At the CCSD(T)//ωB97X-D3(BJ) level, gaseous Mo(MeCp)(CO) (name: carbonyl(methylcyclopentadienyl)molybdenum) (remark: a ground state's spin is unsure) shows a vertical ionization energy of 6.60 eV, an adiabatic ionization energy of 6.37 eV and an adiabatic electron affinity of 0.81 eV. At the PBE0-D3(BJ)//ωB97X-D3(BJ) level, gaseous BMe2(NC4H8) (name: dimethyl(pyrrolidino)borane) shows a vertical ionization energy of 8.48 eV. According to ωB97M-V//ωB97X-D3(BJ), gaseous Mn(NH2)(CO)3 (name: amidotricarbonylmanganese) (remark: not checked against measurements) has a vertical ionization energy of 8.23 eV and a vertical electron affinity of 1.05 eV. According to B2GP-PLYP-D3(BJ)//ωB97X-D3(BJ), gaseous ZrPh(OMe)3 (name: trimethoxo(phenyl)zirconium) (remark: not checked against measurements) has a vertical ionization energy of 8.55 eV and an adiabatic ionization energy (the cation is rearranged) of 7.59 eV. At the CCSD(T)//ωB97X-D3(BJ) level, gaseous GaMe2(nBu) (name: butyldimethylgallium) shows a vertical ionization energy of 9.03 eV. At the PBE0-D3(BJ)//ωB97X-D3(BJ) level, gaseous SbMe2(NEtMe) (name: (ethylmethylamido)dimethylantimony) (remark: not checked against measurements) shows a vertical ionization energy of 7.56 eV and an adiabatic ionization energy of 6.97 eV. According to ωB97M-V//ωB97X-D3(BJ), gaseous WCl2Br3 (name: tribromodichlorotungsten) (remark: not checked against measurements; unsure, as CCSD(T) disagrees) has a vertical ionization energy of 8.77 eV. At the ωB97M-V//ωB97X-D3(BJ) level, gaseous Ge(NH2)(dmamp) (name: amido(1-dimethylamino-2-methyl-2-propoxo)germanium) (remark: not checked against measurements) shows a vertical ionization energy of 7.63 eV and an adiabatic ionization energy of 7.09 eV. According to CCSD(T)//ωB97X-D3(BJ), gaseous ReO2Cl3 (name: trichlorodioxorhenium) (remark: not checked against measurements) has a vertical ionization energy of 10.96 eV, an adiabatic ionization energy of 10.45 eV, a vertical electron affinity of 3.35 eV, an adiabatic electron affinity of 3.84 eV and an anion vertical detachment energy of 4.09 eV. According to CCSD(T)//ωB97X-D3(BJ), gaseous Ti(iPr)Cl3 (name: trichloro(isopropyl)titanium) (remark: not checked against measurements) has a vertical ionization energy of 9.64 eV, an adiabatic ionization energy of 8.94 eV, a vertical electron affinity of 1.57 eV, an adiabatic electron affinity of 2.06 eV and an anion vertical detachment energy of 2.45 eV. According to r²SCAN-D4//ωB97X-D3(BJ), gaseous BMe2Ph (name: dimethyl(phenyl)borane) (remark: not checked against measurements) has a vertical ionization energy of 9.04 eV and an adiabatic ionization energy of 8.53 eV. According to B2GP-PLYP-D3(BJ)//ωB97X-D3(BJ), gaseous PtCp2 (name: bis(cyclopentadienyl)platinum) (remark: not checked against measurements) has a vertical ionization energy of 6.71 eV, a vertical electron affinity of 0.13 eV, an adiabatic electron affinity (the anion is rearranged) of 1.03 eV and an anion vertical detachment energy (the anion is rearranged) of 1.64 eV.